| compound | symmetry | method | field gradient Vzz (Cs) [×10²¹ V/m²] | field gradient's asymmetry (Cs) | quadrupole coupling size (Cs) [MHz] | highest NQR line (Cs) [MHz] | field gradient Vzz (Rb) [×10²¹ V/m²] | field gradient's asymmetry (Rb) |
|---|---|---|---|---|---|---|---|---|
| CsRbFeBr4 | P-1 | r²SCAN+U+rVV10 | 2.51 | 0.63 | 0.208 | 0.043 | -2.68 | 0.95 |